Computed values

## Br2 Co1 Cr1 S2 (Pmm2), 2D sheet, 1L nanosheet
r2SCAN results
magnetic moment per atom: 0.50 Bohr magnetons per atom

## inverse Heusler Mn2RuSi (F-43m), (110) surface, 4.0 Å film
PBEsol results
remark: doubtful
magnetic moment per atom: 1.68 Bohr magnetons per atom

## iron(II) chloride (R-3m), 2D sheet, 4-layer
LDA results
magnetic moment per atom: 1.33 Bohr magnetons per atom

## rutile MoO2 (P42/mnm), (100) surface, 6.9 Å film
PBEsol results
magnetic moment per atom: 0.08 Bohr magnetons per atom

## O6 Pb2 Ru1 Zr1 (I4/m)
revTPSS results
magnetic moment per atom: 0.20 Bohr magnetons per atom

## Co3 Fe2 Ni2 Pt1 (Fmm2)
PBEsol results
magnetic moment per atom: 1.44 Bohr magnetons per atom

## ferrous oxide(101) surface (P4<sub>2</sub>/mmc), 4.9 Å thin film
PBE results
remark: not the ground state
magnetic moment per atom: 1.50 Bohr magnetons per atom

## VSe (P63/mmc), (11-20) surface, 3.6 Å film
r2SCAN+rVV10 results
remark: not the ground state
magnetic moment per atom: 1.49 Bohr magnetons per atom

## Ni2 Pt1(001) surface (P2/m), 12.5 Å thin film
PBEsol results
magnetic moment per atom: 0.55 Bohr magnetons per atom

## L12 Pd<sub>3</sub>Fe
PBEsol results
magnetic moment per atom: 1.08 Bohr magnetons per atom
observed: saturation moment per atom 1.09 μB (Cu3Au type, 0 K, ordered state)

## Co (Fm-3m)
PW91 results
magnetic moment per atom: 1.63 Bohr magnetons per atom
observed: saturation moment per atom 1.751 μB (β)

## scacchite (manganese dichloride) (R-3m), 2D sheet, 2-layer
HSEsol results
remark: not the ground state
magnetic moment per atom: 1.67 Bohr magnetons per atom

## B2 Fe1 Ni1(010) surface (Amm2), 5.7 Å thin film
RPBE results
magnetic moment per atom: 0.33 Bohr magnetons per atom

## Co3 Ir1 (Imm2)
PBE results
magnetic moment per atom: 1.31 Bohr magnetons per atom

## Fe2CoPt (Immm), (010) surface, 8.5 Å film
LDA results
magnetic moment per atom: 1.93 Bohr magnetons per atom

## TiVO4 (Pnc2)
PBEsol results
magnetic moment per atom: 0.17 Bohr magnetons per atom

## bcc elemental iron(001) surface, 7.2 Å thin film
PBE results
magnetic moment per atom: 2.57 Bohr magnetons per atom

## TiMnIr2Br12 (C2)
LDA results
magnetic moment per atom: 0.31 Bohr magnetons per atom

## Nb1 O4 V1 (Cmmm)
r2SCAN+rVV10 results
magnetic moment per atom: 0.33 Bohr magnetons per atom

## Al1 Co2 Cu1, (001) slab, roughly 8 angstroms thick, using the ordered phase's crystallographic axes, outermost aluminum atoms replaced by zinc
PBEsol results
magnetic moment per atom: 0.66 Bohr magnetons per atom

## Br4 Co1 Ni1 (C2/m), 2D sheet, 1L nanosheet
rev-vdW-DF2 results
remark: doubtful: the cells may be in different spin or electronic states, so their differences needn't come from the stated change
magnetic moment per atom: 0.83 Bohr magnetons per atom

## L10 iron platinum(101) surface, 4.4 Å thin film
PBEsol results
magnetic moment per atom: 1.80 Bohr magnetons per atom

## Rb2NaCoF6 (Fm-3m)
revPBE results
magnetic moment per atom: 0.40 Bohr magnetons per atom

## fcc nickel(110) surface, 8.7 Å thin film
PBE results
magnetic moment per atom: 0.67 Bohr magnetons per atom